First-principles data

Q: What does PBEsol give for Br6 Ca1 Li1 Mg1 Na1 [#146]?
A: The enthalpy of formation is -1.79 eV per atom.

Q: What does r²SCAN give for Hf6 Mn1 P2 [#189] (remark: doubtful: it includes the strain energy of another functional's geometry)?
A: The enthalpy of formation is -0.69 eV per atom.

Q: What does HSE06 give for Al1 As5 B4 In1 Sb1 [#8] (remark: doubtful: it includes the strain energy of another functional's geometry)?
A: The enthalpy of formation is 0.10 eV per atom.

Q: What does LDA give for H1 S1 Se1 V1 [#6] (remark: doubtful: it includes the strain energy of another functional's geometry)?
A: The enthalpy of formation is -0.75 eV per atom.

Task: estimate the r²SCAN result for N1 Ta1 W1 [#129].
Answer: enthalpy of formation -0.83 eV per atom

Task: estimate the r2SCAN+rVV10 result for C1 Cr2 Pd2 [#166] (remark: doubtful: it includes the strain energy of another functional's geometry).
Answer: enthalpy of formation 0.01 eV per atom

Q: What does LAK give for Mg2 O4 V1 [#227] (remark: doubtful: it includes the strain energy of another functional's geometry)?
A: The enthalpy of formation is -2.90 eV per atom.

Q: What does AM05 give for ordered Sn0.6Si0.3Ge0.1 [#8] (remark: doubtful: it includes the strain energy of another functional's geometry)?
A: The enthalpy of formation is 0.11 eV per atom.

Task: estimate the HSE06 result for cobalt digermanide [#12] (remark: doubtful: it includes the strain energy of another functional's geometry).
Answer: enthalpy of formation 0.10 eV per atom

Task: estimate the r2SCAN+SOC result for Ba1 Ga2 Mg3 [#12] (remark: doubtful: it includes the strain energy of another functional's geometry).
Answer: enthalpy of formation -0.32 eV per atom

Task: estimate the r2SCAN+SOC result for Ca1 La2 Pd2 [#127] (remark: doubtful: it includes the strain energy of another functional's geometry).
Answer: enthalpy of formation -0.67 eV per atom

Task: estimate the r2SCAN+D3(BJ) result for a two-dimensional crystal of Ga1 In1 S2 Se1 [#36] (1L nanosheet).
Answer: enthalpy of formation -0.78 eV per atom

Task: estimate the PET-OMat-S (machine-learned potential) result for Hf4 S1 Se1 Zr2 [#38].
Answer: enthalpy of formation -0.66 eV per atom

Q: What does PBEsol give for Al8 Fe6 Ir1 Pt1 [#139]?
A: The enthalpy of formation is -0.54 eV per atom.

Q: What does r2SCAN+D3(BJ) give for Se2 Te4 V3 [#8]?
A: The enthalpy of formation is -0.50 eV per atom.

Q: What does MS2 give for Cd3 Hg1 S2 Se2 [#38]?
A: The enthalpy of formation is -0.48 eV per atom.

Task: estimate the MACE-MPA-0 (machine-learned potential) result for Al2 Se6 Zn3 [#146].
Answer: enthalpy of formation -0.78 eV per atom

Q: What does PBEsol give for O7 Se1 Zr5 [#160]?
A: The enthalpy of formation is -2.79 eV per atom.

Q: What does r2SCAN-L give for Co1 Si1 V1 [#186] (remark: doubtful: it includes the strain energy of another functional's geometry)?
A: The enthalpy of formation is -0.45 eV per atom.

Task: estimate the PBEsol result for ordered TaW0.5Mo0.5 [#99].
Answer: enthalpy of formation -0.11 eV per atom

Task: estimate the HSE06 result for C1 Cr1 Mo1 N1 [#164] (remark: doubtful: it includes the strain energy of another functional's geometry).
Answer: enthalpy of formation 0.06 eV per atom

Q: What does PBEsol give for Au2 Cu3 In1 Sn6 [#164]?
A: The enthalpy of formation is -0.09 eV per atom.

Task: estimate the PBEsol+D3(BJ) result for Ge4 La1 Sr1 [#119] (remark: doubtful: it includes the strain energy of another functional's geometry).
Answer: enthalpy of formation -0.67 eV per atom

Q: What does PBEsol give for Cd3 Mg1 Pd18 Ta2 [#107]?
A: The enthalpy of formation is -0.42 eV per atom.

Task: estimate the PBEsol result for Co1 Rh1 Ti1 Zn1 [#216].
Answer: enthalpy of formation -0.56 eV per atom

Q: What does PBEsol give for Ag4 As1 Cu2 P1 Se8 [#5]?
A: The enthalpy of formation is -0.07 eV per atom.

Q: What does PBEsol give for ErAg2In [Fm-3m]?
A: The enthalpy of formation is -0.38 eV per atom.

Q: What does r²SCAN give for Ag1 Br3 [#166]?
A: The enthalpy of formation is -0.36 eV per atom.

Task: estimate the PBEsol result for Mn4ZrTiSe8 [P-1].
Answer: enthalpy of formation -0.69 eV per atom

Q: What does r²SCAN give for B8 Hf1 Mo2 Nb4 Zr1 [#10]?
A: The enthalpy of formation is -0.56 eV per atom.

Q: What does r²SCAN give for Sc6RuTeSe [P-6]?
A: The enthalpy of formation is -0.87 eV per atom.

Q: What does PBEsol give for Mn1 Nb1 Ru1 Ti1 [#99]?
A: The enthalpy of formation is -0.41 eV per atom.